DFT results

Within r2SCAN meta-GGA, Y3AuC (Pnma) is found to have a number of 4d electrons per yttrium atom in filled states of 2.0, a number of 5d electrons per gold atom in filled states of 9.5, an occupied Au 5d band centre relative to E_F of -4.86 eV, a number of 2p electrons per carbon atom in filled states of 3.4 and an occupied C 2p band centre relative to E_F of -1.78 eV.
HfTi5C3 (C2/m) was studied in r2SCAN meta-GGA, where its number of 5d electrons per hafnium atom in filled states equals 3.1, its occupied Hf 5d band centre relative to E_F equals -2.30 eV, its number of 3d electrons per titanium atom in filled states equals 2.8, its occupied Ti 3d band centre relative to E_F equals -1.78 eV, its number of 2p electrons per carbon atom in filled states equals 3.4 and its occupied C 2p band centre relative to E_F equals -3.32 eV.
mercury chromium sulfide (HgCr2S4) (Fd-3m) was studied in r2SCAN meta-GGA, where its number of 5d electrons per mercury atom in filled states equals 9.9, its occupied Hg 5d band centre relative to the VBM equals -6.70 eV, its number of 3d electrons per chromium atom in filled states equals 4.7, its occupied Cr 3d band centre relative to the VBM equals -2.08 eV, its number of 3p electrons per sulfur atom in filled states equals 4.8 and its occupied S 3p band centre relative to the VBM equals -2.89 eV.
Y2Rh3GaSi4 (P-4m2) was studied in r2SCAN meta-GGA, where its number of 4p electrons per gallium atom in filled states equals 2.3, its occupied Ga 4p band centre relative to E_F equals -4.49 eV, its number of 3p electrons per silicon atom in filled states equals 2.8 and its occupied Si 3p band centre relative to E_F equals -3.76 eV.